Compound & Space group & Case & Theory & Result \\
\hline
orthorhombic strontium dioxide (100) & Immm, orthorhombic & film 6.3 angstroms in thickness & HSE & surface energy per unit area 0.83 J/m² \\
rhombohedral MgPdF$_{6}$ (10$\bar{1}$0) & R$\bar{3}$, rhombohedral & film 5.8 angstroms in thickness & r2SCAN+D3(BJ)-ATM & work function φ 9.63 eV \\
hexagonal TiCuAl (11$\bar{2}$0) & P$\bar{6}$m2, hexagonal & film 6.3 angstroms in thickness & DFT-LDA & calculated band gap 0.00 eV \\
orthorhombic Ca$_{2}$CdBi$_{2}$ & Cmc2$_{1}$, orthorhombic & - & HSE & formation energy -0.77 eV atom⁻¹ \\
cubic Ti$_{4}$SnTe$_{8}$ & F$\bar{4}$3m, cubic & - & GGA-PBEsol & softest optical mode frequency at q = 0 (negative if unstable) 60.40 1/cm \\
rhombohedral Ca$_{4}$S$_{3}$ (11$\bar{2}$0) & R$\bar{3}$m, rhombohedral & film 9.9 angstroms in thickness & r2SCAN+D3(BJ)-ATM & average DOS within approximately ±0.2 eV of the Fermi level 0.314 states/eV per atom \\
monoclinic CoPt$_{3}$Ni$_{2}$ & C2/m, monoclinic & neutral platinum-on-nickel antisite (site 3 of 3), supercell of 36 atoms & GGA-PBEsol & average DOS within approximately ±0.4 eV of the Fermi level 1.299 states/eV per atom; spin polarization near E$_{F}$ -35.32 %; total magnetization of the cell 25.61 μ_B; maximum spin magnetic moment on a single atom 1.941 μ_B \\
alpha-Ga2O3 & R-3c & V substituting for Ga, 1 in 16 & GGA-PBEsol & total magnetization of the cell 1.998 μ_B; maximum spin magnetic moment on a single atom 1.556 μ_B \\
rhombohedral CsRbScAgF$_{6}$ & R3, rhombohedral & - & GGA-PBEsol & mean atomic volume 17.4 Å^3/atom \\
hexagonal ZrNbRuC (11$\bar{2}$0) & P$\bar{6}$m2, hexagonal & film 6.2 angstroms in thickness & MACE-MPA-0 (machine-learned potential) & surface energy per unit area 1.97 J/m² \\
Ti5MnRh4 & P4/mmm & (101) surface, 5.8 Å film & PBEsol+DMFT & calculated band gap 0.00 eV \\
cubic TiPdZnAl (110) & F$\bar{4}$3m, cubic & film 6.5 angstroms in thickness & r2SCAN+SOC & work function φ 4.47 eV \\